bare Co(0001), ordered monolayer of the carboxylic acid C5H10O2 (R-COOH → RCOO* + ½ H2, R = butyl), 5.44 molecules per nm², 2 per cell by rev-vdW-DF2 (remark: not checked against measurements; uncertain by about 0.2 μB) → change in spin moment of the ferromagnetic slab upon adsorption -0.1 μB per molecule